Q: What does r2SCAN meta-GGA give for a 2D slab of monoclinic CuBr₂ (C2/m) (4 monolayers)?
A: The work function is 6.17 eV.

Q: What does DFT (PBEsol) give for a (010) thin film of WRuO₄ (~14 Å slab cut parallel to the {110} planes of the tetragonal parent structure)?
A: The work function is 5.30 eV.

Q: What does BLYP give for the orthorhombic Li₂Mg(100) surface (Cmcm) (thickness t = 12.2 Å)?
A: The work function is 2.36 eV.

Task: estimate the DFT-LDA result for the (11-20) surface of BaSrGa3Al (P3m1) (8.8 Å film).
Answer: work function 2.92 eV

Task: estimate the DFT (PBEsol) result for the monoclinic Ru₂GaP(001) surface (P2₁) (thickness t = 9.7 Å).
Answer: work function 4.67 eV

Task: estimate the r2SCAN meta-GGA result for the (110) surface of B2 CoAl (Pm-3m) (10.0 Å film).
Answer: work function 4.93 eV

Task: estimate the DFT (PBEsol) result for the orthorhombic TiNiGe₂(100) surface (Pmn2₁) (thickness t = 7.7 Å).
Answer: work function 4.37 eV

Task: estimate the r2SCAN meta-GGA result for the (11-20) surface of HfZrCN (R3m) (4.9 Å film).
Answer: work function 3.29 eV

Q: What does DFT (PBEsol) give for a (11-20) thin film of TaB₂ (~9 Å thick, outermost Ta replaced by Mo)?
A: The work function is 5.34 eV.

Task: estimate the DFT (PBE) result for the tetragonal NaBi(110) surface (P4/mmm) (thickness t = 9.6 Å).
Answer: work function 2.75 eV

Task: estimate the DFT (PBE) result for the orthorhombic ZrRuSi₂(010) surface (Pmc2₁) (thickness t = 21.2 Å).
Answer: work function 2.94 eV

Task: estimate the WC result for a (111) thin film of NiAs₂ (~10 Å thick, outermost As replaced by Bi).
Answer: work function 4.01 eV

Q: What does r²SCAN+rVV10 give for the (10-10) surface of Ti2CN (R-3m) (3.5 Å film)?
A: The work function is 3.22 eV.

In experiments on SiC (phase not stated), the work function is 3.5 eV (apparent (Richardson) work function, thermionic emission).
Task: estimate the optB88-vdW result for the trigonal SiC(11-20) surface (P3m1) (thickness t = 9.3 Å).
Answer: work function 5.08 eV

Task: estimate the PW91 result for the tetragonal TiVO₄(100) surface (P-42₁m) (thickness t = 6.8 Å).
Answer: work function 5.27 eV

Task: estimate the DFT (PBEsol) result for the rhombohedral CoNiSi₄(11-20) surface (R-3m) (thickness t = 7.5 Å).
Answer: work function 5.03 eV

In the lab, the (111) surface of W (Im-3m) shows a work function of 4.6 eV ((111) face, clean substrate before CO adsorption).
Q: What does DFT (PBEsol) give for the (111) surface of W (Im-3m) (22.8 Å film)?
A: The work function is 4.27 eV.

Q: What does r²SCAN+SOC give for the cubic ScTaRu₂(110) surface (Fm-3m) (thickness t = 8.9 Å)?
A: The work function is 4.36 eV.

Q: What does r2SCAN meta-GGA give for the orthorhombic ordered W₀.₅Mo₀.₅N(100) surface (Imm2) (thickness t = 8.6 Å)?
A: The work function is 4.46 eV.

Experimentally, CrSi2 (C40, P6222) has a work function of 3.9 eV.
Q: What does DFT (PBE) give for the C40 CrSi₂(0001) surface (thickness t = 8.5 Å) (remark: doubtful)?
A: The work function is 4.23 eV.

Q: What does DFT (PBE) give for a (110) thin film of NiZn (~8 Å thick, outermost Zn replaced by Hg)?
A: The work function is 4.53 eV.

Q: What does BLYP give for a (0001) film of Al (about 7 Å thick)?
A: The work function is 3.41 eV.

Q: What does DFT-LDA give for the hexagonal WTiSi₂(010) surface (P-6m2) (thickness t = 7.4 Å)?
A: The work function is 3.87 eV.

Q: What does DFT (PBE) give for the trigonal PtZnSn₂(10-10) surface (P-3m1) (thickness t = 7.6 Å)?
A: The work function is 4.20 eV.